Calculated properties

SrAg6F8 (R-3, No. 148), uniaxial strain ε = -1.5% along [1-100] | r2SCAN (remark: doubtful: the cell may not be fully relaxed) | low-frequency dielectric constant 10.4